When V2Se3 in P-31c, no. 163 is calculated with PET-OMat-S (machine-learned potential), the minimum optical phonon frequency ω_min at the Γ point (imaginary modes negative) is -106.0 cm⁻¹.

When PtWHf2 in P4/mmm, no. 123 is calculated with HSE06, the minimum optical phonon frequency ω_min at the Γ point (imaginary modes negative) is 91.45 cm⁻¹.

When ordered Cd0.25Zn0.75S0.75Te0.25 in R3m, no. 160 is calculated with GGA-PBEsol, the minimum optical phonon frequency ω_min at the Γ point (imaginary modes negative) is 61.59 cm⁻¹.

We ran GGA-PBEsol on Pd4Ge in P-1 and found that its minimum optical phonon frequency ω_min at the Γ point (imaginary modes negative) is 69.75 cm⁻¹.

We ran AM05 on galena (PbS) in Fm-3m, no. 225 ((110)-plane biaxial strain: +0.5%) and found that its minimum optical phonon frequency ω_min at the Γ point (imaginary modes negative) is 71.30 cm⁻¹.

We ran GGA-PBEsol on BiSnPd2In in C2/m, no. 12 and found that its minimum optical phonon frequency ω_min at the Γ point (imaginary modes negative) is 42.86 cm⁻¹.

When Ni5Ru3 in Cmmm, no. 65 is calculated with MACE-MPA-0 (machine-learned potential), the minimum optical phonon frequency ω_min at the Γ point (imaginary modes negative) is 112.3 cm⁻¹.

When RbAsF4 in C2, no. 5 is calculated with GGA-PBEsol, the minimum optical phonon frequency ω_min at the Γ point (imaginary modes negative) is 62.07 cm⁻¹.

When Sn4PbO9 in C2, no. 5 is calculated with GGA-PBEsol, the minimum optical phonon frequency ω_min at the Γ point (imaginary modes negative) is 25.04 cm⁻¹, the ε∞ (isotropic average) is 4.466 and the long-wavelength index of refraction (isotropic average) is 2.113.

When AuNaSe in Cmme, no. 67 is calculated with N12, the minimum optical phonon frequency ω_min at the Γ point (imaginary modes negative) is 47.00 cm⁻¹, the ε∞ (isotropic average) is 5.372 and the long-wavelength index of refraction (isotropic average) is 2.318.

We ran HSE06 on HfPdFeGa in F-43m (remark: not the ground state) and found that its minimum optical phonon frequency ω_min at the Γ point (imaginary modes negative) is 148.0 cm⁻¹.

We ran SevenNet-l3i5 (machine-learned potential) on Pd5Mo in P-62m, no. 189 and found that its minimum optical phonon frequency ω_min at the Γ point (imaginary modes negative) is 92.72 cm⁻¹.

We ran MACE-MPA-0 (machine-learned potential) on PdCaGe in P21/c, no. 14 and found that its minimum optical phonon frequency ω_min at the Γ point (imaginary modes negative) is 53.17 cm⁻¹.

When Zr2HgAl in Cmmm is calculated with PET-OMat-S (machine-learned potential), the minimum optical phonon frequency ω_min at the Γ point (imaginary modes negative) is 59.95 cm⁻¹.

We ran PET-OMAD-S (machine-learned potential) on Mo4WNb2 in Fmm2, no. 42 and found that its minimum optical phonon frequency ω_min at the Γ point (imaginary modes negative) is 53.54 cm⁻¹.

When ordered SnS0.25Se0.5Te0.25 in P4/mmm, no. 123 is calculated with PET-MAD-S 1.6 (machine-learned potential), the minimum optical phonon frequency ω_min at the Γ point (imaginary modes negative) is -111.5 cm⁻¹.